Computed values

cubic double perovskite Ba2ZnUO6 / r2SCAN+rVV10 / shear modulus: 54 GPa / Young's modulus: 141 GPa
Pt11TiS24 (R-3) / rev-vdW-DF2 / magnetic moment: 0.00 μB per atom